Calculated properties

We ran HSE06 with spin–orbit coupling on AgCdAlTe3 [Cm] and found that its equilibrium electron-hole pair density of the undoped crystal at 600 K is 1.1e+14 per cm³ and its equilibrium electron-hole pair density of the undoped crystal at 900 K is 1.3e+16 per cm³.